Q: What does PBEsol+D3(BJ) give for the (100) surface of Ga2AlP3 (space group I-4m2) (3.9 Å film)?
A: The CBM depth below vacuum is 3.8 eV.

Q: What does LDA give for a two-dimensional structure of rhombohedral GeBi₂Te₄ (space group R-3m) (2 layers)?
A: The CBM depth below vacuum is 4.4 eV.